Calculated properties

Task: estimate the HSE06 result for a sheet of InSe (two layers, turned 180°, Se over In).
Answer: E$_{vac}$ − E$_{CBM}$ 4.3 eV

Q: What does PBE give for YScAl2N4 in Cm?
A: The average volume per atom is 11 A^3/atom.